Calculated properties

1. monoclinic ZrO₂ (#14), N in an interstitial position, net spin 0 μB at charge +5 and 1 μB at charge +4, in a metastable form at charge +5: DFT (r2SCAN) (remark: one charge is never the lowest (negative U); an unsure charge correction; one charge would lose its carrier to a band; the carrier changes its orbital on the way; the host also self-traps holes; such barriers missed their lab check, and real ones can be far lower) ΔE_b for hole capture, q = +4 (classical, from potential energy curves along the configuration coordinate) 0.56 eV